- AlZn3Pt4 [C2/m]: mBEEF (remark: doubtful) mean density of states in a window of roughly ±0.4 eV centred on EF 0.181 states/eV per atom